Calculated properties

With ωB97M-V//ωB97X-D3(BJ), we obtain for the gas-phase dissociative ionization e⁻ + GaMe(NiPr2) → GaMe⁺ + NiPr2 + 2 e⁻ (remark: not checked against measurements) a thermodynamic threshold energy at 0 K of 9.23 eV.